| Formula | Case | Theory | Remark | ¹⁷O a_iso [MHz] | ¹⁷O hyperfine tensor eigenvalue closest to zero [MHz] | ¹⁷O hyperfine tensor eigenvalue of second-largest magnitude [MHz] | Largest-magnitude principal component of the oxygen-17 hyperfine interaction [MHz] |
|---|---|---|---|---|---|---|---|
| amorphous phase of InGaZnO₄ (3 K/ps quench) | O atom (neighbours Ga at 1.90 Å (which has 3 O), Zn at 1.95 Å (4 O), Zn at 2.02 Å (4 O), Zn at 2.04 Å (4 O); 2.84 Å from the defect) at an O vacancy (charge +1; the missing O was bonded to 1 Ga and 3 Zn; nearest metals Ga at 1.8 Å, Zn at 2.1 Å, Zn at 2.9 Å, Zn at 3.1 Å and Ga at 3.3 Å) | r²SCAN | not checked against measurements; a learned potential made the glass; it may ionize in a larger cell; this form is never the stable one in HSE06 | -66.2 | -54.4 | -54.6 | -89.7 |